DFT results

With DD-r²SCAN, we obtain for the point defect Cu_i in α-alumina (net spin moment: 2 μB for charge +3, 1 μB for charge +2) (remark: such values missed their lab check) a vertical emission energy if radiative (electron capture at charge +3) of 7.05 eV, a vertical photoionization energy (electron release from charge +2) of 9.76 eV, a vertical emission energy if radiative (hole capture at charge +2) of 0.39 eV and a vertical photoionization energy (hole release from charge +3) of 3.10 eV. With DFT-HSE06, we obtain for Ge_Si–H_i in beta-silicon nitride (net spin moment: 1 μB for charge 0, 0 μB for charge -1) (remark: it has rearranged away from the named sites; one charge is never the lowest (negative U); such energies were too low in their lab check) a vertical emission energy if radiative (electron capture at charge 0) of 2.26 eV, a vertical photoionization energy (electron release from charge -1) of 4.46 eV, a vertical emission energy if radiative (hole capture at charge -1) of 1.31 eV and a vertical photoionization energy (hole release from charge 0) of 3.51 eV. Calculations on C_Si–Cr_i in silicon (M_tot = 5 μ_B at q = +1, M_tot = 4 μ_B at q = 0, metastable state at q = 0) with DFT-r2SCAN (remark: the pair isn't bound at some charges; such energies were too low in their lab check) yield a vertical emission energy if radiative (electron capture at charge +1) of 0.11 eV, a vertical photoionization energy (electron release from charge 0) of 0.29 eV, a vertical emission energy if radiative (hole capture at charge 0) of 0.48 eV and a vertical photoionization energy (hole release from charge +1) of 0.66 eV. With DFT-r2SCAN, we obtain for the point defect N_O in ferroelectric orthorhombic hafnium oxide (at the O site with 4 Hf neighbors (average distance 2.18 Å), spin moment 0 μB in the +5 charge state and 1 μB in the +4 charge state, with the +5 charge state in a metastable structure) (remark: it has rearranged away from the named sites; one charge is never the lowest (negative U); an unsure charge correction; one charge would lose its carrier to a band; a lower structure may be missing; such energies were too low in their lab check) a vertical emission energy if radiative (electron capture at charge +5) of 4.25 eV and a vertical photoionization energy (hole release from charge +5) of 0.69 eV. Calculations on a substitutional Zn impurity at the B site in c-BN (net spin 1 μB at charge 0 and 0 μB at charge -1) with DFT-HSE06 (remark: such energies were too low in their lab check) yield a vertical emission energy if radiative (electron capture at charge 0) of 4.53 eV, a vertical photoionization energy (electron release from charge -1) of 5.27 eV, a vertical emission energy if radiative (hole capture at charge -1) of 0.52 eV and a vertical photoionization energy (hole release from charge 0) of 1.26 eV. With HISS, we obtain for the point defect V_Ti in antiferrodistortive strontium titanate (net spin moment: 1 μB for charge -3, 0 μB for charge -4) (remark: one charge is never the lowest (negative U); depends on the cell's size; may include a distortion of the host itself; such values missed their lab check) a vertical emission energy if radiative (electron capture at charge -3) of 1.14 eV and a vertical photoionization energy (hole release from charge -3) of 2.91 eV. With DFT-r2SCAN, we obtain for the point defect Al_As in aluminum arsenide (net spin moment: 2 μB for charge +2, 3 μB for charge +1) (remark: one charge is never the lowest (negative U); one charge would lose its carrier to a band; such energies were too low in their lab check) a vertical emission energy if radiative (electron capture at charge +2) of 1.46 eV and a vertical photoionization energy (hole release from charge +2) of 0.35 eV. With DFT-HSE06, we obtain for the point defect Mn_Ti in anatase titanium dioxide (space group I41/amd) (net spin moment: 2 μB for charge +1, 3 μB for charge 0) (remark: the same atoms are lower as another defect; the spin is unsure; may be a broken-symmetry spin state; such energies were too low in their lab check) a vertical emission energy if radiative (electron capture at charge +1) of 1.61 eV. With DD-r²SCAN, we obtain for Mg_Si–Mg_Si in 4H-silicon carbide (h and k Si sites, moment 5 μB for q = +1 and 4 μB for q = 0, metastable structure for q = 0) (remark: the spin is unsure; such values missed their lab check) a vertical emission energy if radiative (electron capture at charge +1) of 2.79 eV, a vertical photoionization energy (electron release from charge 0) of 3.37 eV, a vertical emission energy if radiative (hole capture at charge 0) of 0.13 eV and a vertical photoionization energy (hole release from charge +1) of 0.71 eV. With DD-r²SCAN, we obtain for Hf on In's site next to interstitial F in InGaZnO4 (space group P2/m) (with its cations ordered, on the In site with 6 O neighbours at a mean 2.19 Å, net spin 1 μB at charge +1 and 0 μB at charge 0, in a metastable form at charge +1) (remark: such values missed their lab check) a vertical emission energy if radiative (electron capture at charge +1) of 1.03 eV and a vertical photoionization energy (hole release from charge +1) of 3.05 eV. With DFT-HSE06, we obtain for the point defect O_F in fluorite calcium fluoride (net spin moment: 0 μB for charge +1, 1 μB for charge 0) (remark: a lower electronic state was found; such energies were too low in their lab check) a vertical emission energy if radiative (electron capture at charge +1) of 1.59 eV and a vertical photoionization energy (hole release from charge +1) of 7.85 eV. With HISS, we obtain for the point defect Bi_Sn in rutile tin dioxide (net spin moment: 1 μB for charge 0, 0 μB for charge -1) (remark: such values missed their lab check) a vertical emission energy if radiative (electron capture at charge 0) of 0.05 eV, a vertical photoionization energy (electron release from charge -1) of 1.92 eV, a vertical emission energy if radiative (hole capture at charge -1) of 2.13 eV and a vertical photoionization energy (hole release from charge 0) of 4.00 eV. Calculations on the point defect V_Ga in gallium phosphide (net spin moment: 3 μB for charge 0, 2 μB for charge -1) with DD-r²SCAN (remark: the spin is unsure; such values missed their lab check) yield a vertical emission energy if radiative (electron capture at charge 0) of 1.48 eV, a vertical photoionization energy (electron release from charge -1) of 2.01 eV, a vertical emission energy if radiative (hole capture at charge -1) of 0.35 eV and a vertical photoionization energy (hole release from charge 0) of 0.87 eV. With DFT-HSE06, we obtain for the point defect N_O in ordered Hf0.5Zr0.5O2 (space group Pc) (at an O site coordinated by 2 Hf and 2 Zr (mean distance 2.19 Å), magnetic moment 1 μB in charge state 0 and 0 μB in charge state -1, metastable configuration in charge state 0) (remark: one charge is never the lowest (negative U); such energies were too low in their lab check) a vertical emission energy if radiative (electron capture at charge 0) of 2.83 eV and a vertical photoionization energy (electron release from charge -1) of 5.23 eV. With HISS, we obtain for the point defect Ti_Al in aluminum nitride (net spin moment: 1 μB for charge 0, 2 μB for charge -1) (remark: such values missed their lab check) a vertical emission energy if radiative (electron capture at charge 0) of 0.44 eV, a vertical photoionization energy (electron release from charge -1) of 2.21 eV, a vertical emission energy if radiative (hole capture at charge -1) of 4.41 eV and a vertical photoionization energy (hole release from charge 0) of 6.17 eV. Calculations on V_Ga–H_i in monoclinic gallium oxide (at the Ga site with 4 O neighbors (average distance 1.84 Å), spin moment 1 μB in the +1 charge state and 2 μB in the 0 charge state, with the +1 charge state in a metastable structure) with DFT-HSE06 (remark: may be a broken-symmetry spin state; one charge is never the lowest (negative U); the spin is unsure; such energies were too low in their lab check) yield a vertical emission energy if radiative (electron capture at charge +1) of 2.00 eV.